{"formula": "D019 Ti3In", "sg": "P63/mmc", "case": "(10-10) surface, 5.1 Å film", "xc": "v2-sregTM", "density of states within about 0.2 eV of the Fermi level [states/eV per atom]": 1.196}
{"formula": "Ti3ZnN", "sg": "P63/mmc", "case": "(10-10) surface, 14.7 Å film", "xc": "LDA", "density of states within about 0.2 eV of the Fermi level [states/eV per atom]": 0.710}
{"formula": "tetragonal Y4NbN5", "sg": "I4, no. 79", "case": "(110) slab, film thickness 10.6 Å", "xc": "HSE06", "density of states within about 0.2 eV of the Fermi level [states/eV per atom]": 0.302}
{"formula": "orthorhombic CaSn4Se6", "sg": "Cmm2, no. 35", "case": "(100) slab, film thickness 8.7 Å", "xc": "rMS-RPBEl", "density of states within about 0.2 eV of the Fermi level [states/eV per atom]": 0.367}